Computed values

Within DFT-LDA, the (001) facet of α-NaHg (10.3 Å film) is found to have a work function of 3.0 eV.
Within r2SCAN meta-GGA, the (110) facet of Ti2RuNi2Al5 (P4/mmm) (8.2 Å film) is found to have a work function of 4.5 eV.
The (101) facet of Ti3IrCo2 (P4/mmm) (8.4 Å film) was studied in r2SCAN meta-GGA (remark: doubtful), where its work function equals 4.0 eV.
Within DFT (PBEsol), the (100) facet of Ti3MoIr2 (Cmmm) (8.7 Å film) is found to have a work function of 4.7 eV.